* Ce-doped polar orthorhombic Hf0.5Zr0.5O2 (Pca2₁) with Ce on 6.25% of cation sites, (111) layer under equibiaxial strain of +2%, one Hf15Zr15Ce2O64 special quasi-random cell, domain-wall-free switching through Pbcm with oxygen displaced across the cation layers: HSE06 on r2SCAN+rVV10 geometries (remark: not checked against measurements) energy barrier for polarization reversal 190.7 meV per formula unit
* Pca2₁ ZrO2 with La on 6.25% and Nb on 6.25% of the cation sites, no applied stress, one quasirandom Zr28La2Nb2O64 supercell, single-domain homogeneous reversal, Pbcm-mediated, O crossing from one side of the cation planes to the other: HSE06 on r2SCAN+rVV10 geometries (remark: not checked against measurements) energy barrier for polarization reversal 146.3 meV per formula unit
* Pca2_1 Hf0.5Zr0.5O2:Si with 3.12% Si on the cation sublattice and 1.56% uncompensated O vacancies on the O sublattice, fully relaxed, one Zr16Hf15SiO63 SQS, lowest unconstrained polarization switching pathway found for 32 f.u.: r2SCAN+rVV10 (remark: not checked against measurements; the saddle is unconfirmed; a path that begins at a vacancy wasn't tried) energy barrier for polarization reversal 55.6 meV per formula unit
* wurtzite AlN alloyed with La at 8.33% of the cation sites, zero stress, one Al44La4N48 SQS supercell, coherent switching path through the planar layered-hexagonal structure: DFT-PBEsol (remark: not checked against measurements) energy barrier for polarization reversal 227.6 meV per formula unit, energy difference between the reversed and initial states at fixed dopant positions 0.9 meV per formula unit, half the switched polarization along c 126.1 μC/cm2
* polar o-phase of ZrO2 (Pca2₁), (111)-oriented film under +2% epitaxial (biaxial) strain, coherent polarization switching through the tetragonal phase: HSE06 on r2SCAN+rVV10 geometries (remark: not checked against measurements) energy barrier for polarization reversal 27.6 meV per formula unit
* polar orthorhombic (Pca21) ZrO2 with La on 6.25% of the cation sites and compensating vacancies on 1.56% of the O sites, with the dopants filling adjacent cation planes in turn, normal to the polar phase's c axis, stress-free, Zr30La2O63 cell, uniform polarization reversal with oxygen crossing the cation planes, through Pbcm: DFT-PBEsol (remark: not checked against measurements) energy barrier for polarization reversal 113.9 meV per formula unit, energy difference between the reversed and initial states at fixed dopant positions 0.0 meV per formula unit, half the switched polarization along c 61.7 μC/cm2
* wurtzite-structure AlN containing 25 at.% magnesium and 25 at.% hafnium relative to total cations, zero stress, one Al24Mg12Hf12N48 SQS supercell, coherent switching path through the planar layered-hexagonal structure: DFT (LDA) (remark: not checked against measurements) energy barrier for polarization reversal 14.6 meV per formula unit, energy difference between the reversed and initial states at fixed dopant positions -5.5 meV per formula unit, half the switched polarization along c 96.8 μC/cm2
* polar orthorhombic (Pca21) ZrO2 with Ce on 6.25% of the cation sites, (001) film at 0% biaxial strain, one quasi-random Zr30Ce2O64 cell, uniform polarization reversal through the tetragonal structure: DFT-r2SCAN (remark: not checked against measurements) energy barrier for polarization reversal 33.7 meV per formula unit, energy difference between the reversed and initial states at fixed dopant positions 2.6 meV per formula unit, half the switched polarization along c 48.8 μC/cm2
* Ca-substituted polar orthorhombic HfO2 with Ca on 3.12% of cation sites and 1.56% of the O sites vacant to compensate it, biaxially strained (-1%) (111) film, single Hf31CaO63 SQS, coherent polarization reversal by exchange of the polar and nonpolar spacer layers: HSE06 on r2SCAN+rVV10 geometries (remark: not checked against measurements; the band's highest image may be no saddle) energy barrier for polarization reversal 65.2 meV per formula unit
* Pca2₁ ZrO2 with Y on 3.12% and Nb on 3.12% of the cation sites, stress-free, one SQS (Zr30YNbO64), homogeneous switching, polar layers become spacers and spacers become polar: DFT-PBEsol (remark: not checked against measurements; another path to the same state is lower) energy barrier for polarization reversal 102.0 meV per formula unit
* wurtzite AlN alloyed with Lu at 8.33% of the cation sites, (0001) film, +2% biaxial strain, Al44Lu4N48 SQS cell, homogeneous polarization switching via the h-BN-like structure: r2SCAN+rVV10 (remark: not checked against measurements) energy barrier for polarization reversal 259.7 meV per formula unit, energy difference between the reversed and initial states at fixed dopant positions 0.3 meV per formula unit, half the switched polarization along c 118.0 μC/cm2
* polar orthorhombic (Pca21) Hf0.5Zr0.5O2 with Ga on 6.25% of the cation sites and compensating vacancies on 1.56% of the O sites, (111) film at +2% biaxial strain, one quasi-random Hf15Zr15Ga2O63 cell, uniform polarization reversal with oxygen crossing the cation planes, through Pbcm: r2SCAN+rVV10 (remark: not checked against measurements) energy barrier for polarization reversal 162.0 meV per formula unit, energy difference between the reversed and initial states at fixed dopant positions 11.8 meV per formula unit, half the switched polarization along c 75.1 μC/cm2, out-of-plane Ps 42.7 μC/cm2